DFT results

HfZrTiN3 [No. 107]
functional: PET-OMat-S (machine-learned potential)
polycrystalline shear modulus in the Voigt-Reuss-Hill approximation: 137.9 GPa
Young's modulus (Voigt–Reuss–Hill average): 349.1 GPa
elastic stiffness c11: 449.2 GPa
elastic stiffness c12: 199.3 GPa
elastic stiffness c13: 127.7 GPa
elastic stiffness c33: 436.2 GPa

Cu3AgI4 [No. 215]
functional: GFN1-xTB (tight binding)
polycrystalline shear modulus in the Voigt-Reuss-Hill approximation: 14.60 GPa
Young's modulus (Voigt–Reuss–Hill average): 39.94 GPa
alloy formation enthalpy from the F-43m parent compounds CuI and AgI: -3.990 meV atom⁻¹
ν (Hill average): 0.368
v_L (polycrystal): 3.606 km s⁻¹
polycrystalline transverse sound velocity: 1.648 km s⁻¹

half-Heusler TiPdGe
functional: PET-OMAD-S (machine-learned potential)
polycrystalline shear modulus in the Voigt-Reuss-Hill approximation: 49.18 GPa
Young's modulus (Voigt–Reuss–Hill average): 131.9 GPa
elastic stiffness c11: 178.4 GPa
elastic stiffness c12: 118.4 GPa
elastic stiffness c44: 68.48 GPa
ν (Hill average): 0.341

ordered Hf0.5Ti0.5C [No. 129]
functional: MACE-MPA-0 (machine-learned potential)
polycrystalline shear modulus in the Voigt-Reuss-Hill approximation: 189.8 GPa
Young's modulus (Voigt–Reuss–Hill average): 452.6 GPa
elastic stiffness c11: 496.4 GPa
elastic stiffness c12: 132.8 GPa
elastic stiffness c13: 100.5 GPa
elastic stiffness c33: 545.0 GPa

CsI [No. 225]
functional: PBEsol
polycrystalline shear modulus in the Voigt-Reuss-Hill approximation: 4.43 GPa
Young's modulus (Voigt–Reuss–Hill average): 11.58 GPa
elastic stiffness c11: 24.95 GPa
elastic stiffness c12: 2.56 GPa
elastic stiffness c44: 2.10 GPa
experiment: CsI (CsCl type, Pm-3m): shear modulus = 7.28 GPa (295 K, Hill average of measured single-crystal constants, ultrasonic pulse); CsI (cubic, Pm-3m): Young's modulus = 18 GPa (polycrystal, 293 K)

ordered Mg0.5Zn0.5O [No. 166], (0001) plane strained biaxially by +4.5%
functional: PBEsol
polycrystalline shear modulus in the Voigt-Reuss-Hill approximation: 61.93 GPa
Young's modulus (Voigt–Reuss–Hill average): 160.5 GPa
elastic stiffness c11: 239.7 GPa
elastic stiffness c12: 73.93 GPa
elastic stiffness c13: 75.86 GPa

LaAgSb2 [No. 129]
functional: PBEsol
polycrystalline shear modulus in the Voigt-Reuss-Hill approximation: 35.67 GPa
Young's modulus (Voigt–Reuss–Hill average): 91.58 GPa
elastic stiffness c11: 120.8 GPa
elastic stiffness c12: 57.19 GPa
elastic stiffness c13: 53.36 GPa
elastic stiffness c33: 80.98 GPa

ordered Sc0.25Ga0.25Al0.5N [No. 99], uniaxial strain ε = -1% along [001]
functional: PBEsol
polycrystalline shear modulus in the Voigt-Reuss-Hill approximation: 174.2 GPa
Young's modulus (Voigt–Reuss–Hill average): 418.9 GPa
elastic stiffness c11: 477.4 GPa
elastic stiffness c12: 43.95 GPa
elastic stiffness c13: 159.8 GPa

ordered ZnSe0.5S0.5 [No. 115]
functional: PET-OMAD-S (machine-learned potential)
polycrystalline shear modulus in the Voigt-Reuss-Hill approximation: 30.65 GPa
Young's modulus (Voigt–Reuss–Hill average): 80.15 GPa
frequency of the highest optical mode at Γ in the computed cell: 299.5 cm^-1
alloy formation enthalpy from the F-43m parent compounds ZnSe and ZnS: 8.975 meV atom⁻¹
ν (Hill average): 0.307
v_L (polycrystal): 4.772 km s⁻¹

ordered Sc0.5In0.5N [No. 156], (0001) plane strained biaxially by -3%
functional: PBEsol
polycrystalline shear modulus in the Voigt-Reuss-Hill approximation: 45.20 GPa
Young's modulus (Voigt–Reuss–Hill average): 124.0 GPa
elastic stiffness c11: 241.8 GPa
elastic stiffness c12: 140.3 GPa
elastic stiffness c13: 116.7 GPa

zinc-blende BeSe [F-43m]
functional: PBEsol
polycrystalline shear modulus in the Voigt-Reuss-Hill approximation: 53.79 GPa
Young's modulus (Voigt–Reuss–Hill average): 131.8 GPa
elastic stiffness c11: 131.6 GPa
elastic stiffness c12: 54.28 GPa
elastic stiffness c44: 67.12 GPa

β-HgS [F-43m]
functional: PBEsol
polycrystalline shear modulus in the Voigt-Reuss-Hill approximation: 15.98 GPa
Young's modulus (Voigt–Reuss–Hill average): 44.04 GPa
elastic stiffness c11: 71.53 GPa
elastic stiffness c12: 54.64 GPa
elastic stiffness c44: 24.45 GPa
ν (Hill average): 0.378
experiment: C11 = 81.3 GPa (cubic), C12 = 62.2 GPa (β, 300 K), C44 = 26.4 GPa (cubic)

Ir3Pd [No. 221]
functional: PET-OMAD-S (machine-learned potential)
polycrystalline shear modulus in the Voigt-Reuss-Hill approximation: 164.4 GPa
Young's modulus (Voigt–Reuss–Hill average): 422.7 GPa
frequency of the highest optical mode at Γ in the computed cell: 216.8 cm^-1
alloy formation energy referenced to the Fm-3m phases of palladium and iridium: 164.1 meV atom⁻¹
ν (Hill average): 0.286
v_L (polycrystal): 5.224 km s⁻¹

VWN2 [No. 44]
functional: PET-OMat-S (machine-learned potential)
polycrystalline shear modulus in the Voigt-Reuss-Hill approximation: 210.3 GPa
Young's modulus (Voigt–Reuss–Hill average): 529.0 GPa
ν (Hill average): 0.258
v_L (polycrystal): 7.495 km s⁻¹
polycrystalline transverse sound velocity: 4.280 km s⁻¹
θ_D^el: 668.5 K

α-Ta2C [No. 164], external pressure of 6 GPa
functional: PET-OMAD-S (machine-learned potential)
polycrystalline shear modulus in the Voigt-Reuss-Hill approximation: 118.4 GPa
Young's modulus (Voigt–Reuss–Hill average): 308.2 GPa
elastic stiffness c11: 463.3 GPa
elastic stiffness c12: 134.3 GPa
elastic stiffness c13: 169.7 GPa
elastic stiffness c33: 462.2 GPa

ordered Al0.75Ga0.25Sb [No. 215]
functional: PBEsol
polycrystalline shear modulus in the Voigt-Reuss-Hill approximation: 29.35 GPa
Young's modulus (Voigt–Reuss–Hill average): 74.43 GPa
frequency of the highest optical mode at Γ in the computed cell: 327.8 cm^-1
alloy formation enthalpy from the F-43m parent compounds GaSb and AlSb: 3.067 meV atom⁻¹
ν (Hill average): 0.268
Vickers hardness H_V from an empirical formula: 4.432 GPa

Sc4C3 [No. 166]
functional: PBEsol
polycrystalline shear modulus in the Voigt-Reuss-Hill approximation: 41.42 GPa
Young's modulus (Voigt–Reuss–Hill average): 111.7 GPa
elastic stiffness c11: 174.4 GPa
elastic stiffness c12: 106.1 GPa
elastic stiffness c13: 89.65 GPa

NiOsAl2 [No. 123]
functional: PET-OMAD-S (machine-learned potential)
polycrystalline shear modulus in the Voigt-Reuss-Hill approximation: 110.2 GPa
Young's modulus (Voigt–Reuss–Hill average): 278.6 GPa
frequency of the highest optical mode at Γ in the computed cell: 410.8 cm^-1
ν (Hill average): 0.264
v_L (polycrystal): 5.880 km s⁻¹
polycrystalline transverse sound velocity: 3.329 km s⁻¹

NbAs [I41md]
functional: PET-OMAD-S (machine-learned potential)
polycrystalline shear modulus in the Voigt-Reuss-Hill approximation: 75.48 GPa
Young's modulus (Voigt–Reuss–Hill average): 194.8 GPa
elastic stiffness c11: 242.3 GPa
elastic stiffness c12: 146.3 GPa
elastic stiffness c13: 110.3 GPa
elastic stiffness c33: 195.9 GPa

Ga2InP3 [No. 156]
functional: PET-OMAD-S (machine-learned potential)
polycrystalline shear modulus in the Voigt-Reuss-Hill approximation: 36.49 GPa
Young's modulus (Voigt–Reuss–Hill average): 93.62 GPa
elastic stiffness c11: 125.8 GPa
elastic stiffness c12: 46.29 GPa
elastic stiffness c13: 39.77 GPa
elastic stiffness c33: 143.8 GPa

O3-NaRhO2
functional: PBEsol
polycrystalline shear modulus in the Voigt-Reuss-Hill approximation: 70.06 GPa
Young's modulus (Voigt–Reuss–Hill average): 177.9 GPa
elastic stiffness c11: 282.7 GPa
elastic stiffness c12: 91.76 GPa
elastic stiffness c13: 73.40 GPa

YGaN2 [No. 156], (11-20) plane strained biaxially by -1.5%
functional: PBEsol
polycrystalline shear modulus in the Voigt-Reuss-Hill approximation: 36.46 GPa
Young's modulus (Voigt–Reuss–Hill average): 100.4 GPa
strain energy: 3.893 meV atom⁻¹
mean in-plane stress (negative in compression): -2.579 GPa
ν (Hill average): 0.377

O3-NaCoO2 [R-3m]
functional: PBEsol
polycrystalline shear modulus in the Voigt-Reuss-Hill approximation: 94.13 GPa
Young's modulus (Voigt–Reuss–Hill average): 234.6 GPa
elastic stiffness c11: 337.3 GPa
elastic stiffness c12: 93.24 GPa
elastic stiffness c13: 79.20 GPa
elastic stiffness c33: 231.9 GPa

B2AsN [No. 115]
functional: PBEsol
polycrystalline shear modulus in the Voigt-Reuss-Hill approximation: 175.4 GPa
Young's modulus (Voigt–Reuss–Hill average): 409.8 GPa
frequency of the highest optical mode at Γ in the computed cell: 942.7 cm^-1
alloy formation enthalpy from the F-43m parent compounds BN and BAs: 715.8 meV atom⁻¹
ν (Hill average): 0.169
v_L (polycrystal): 9.526 km s⁻¹